## tetracation [Ir(NH3)5(H2O)]⁴⁺ in an aqueous medium, doublet state, octahedral geometry
B3LYP-D4/C-PCM with no outer waters results
shortest bond length from Ir to ammonia: 2.051 Å
longest bond length from Ir to ammonia: 2.099 Å
Ir–O(H2O) bond length: 1.994 Å